Calculated properties

Al1 N1, O at the N position complexed with Ti at the Al position, charge -1, spin 3/2, about C1 symmetry, nucleus: Al with 4 N at 1.85 to 1.90 Å, 5.23 Å from the atom with the most spin by hybrid DFT (HSE06) (remark: the isotropic part lacks core polarization) => principal ²⁷Al hyperfine value (smallest in size) 15.3 MHz, principal ²⁷Al hyperfine value (middle in size) 15.5 MHz, principal ²⁷Al hyperfine value (largest in size) 17.7 MHz
sapphire (Al2O3), Tc at the Al position, charge +1, spin 3/2, about C3 symmetry, nucleus: Al with 6 O at 1.82 to 2.01 Å, 2.86 Å from the atom with the most spin, mean of 3 alike by hybrid DFT (HSE06) (remark: the isotropic part lacks core polarization) => principal ²⁷Al hyperfine value (smallest in size) 4.32 MHz, principal ²⁷Al hyperfine value (middle in size) 4.43 MHz, principal ²⁷Al hyperfine value (largest in size) 6.94 MHz